Simulation summary

With PET-OMat-S (machine-learned potential), we obtain for Ta2CuPtAl4 [Cmmm] a ΔE$_{mix}$ vs. I4/mmm TaCuAl$_2$ and I4/mmm TaPtAl$_2$ of 7.373 meV per atom.